crystal  space group  case  method  electron affinity [eV]
ordered CdS0.2Se0.2Te0.6(11-20) surface  R3m, No. 160  8.9 Å thin film  r2SCAN  3.96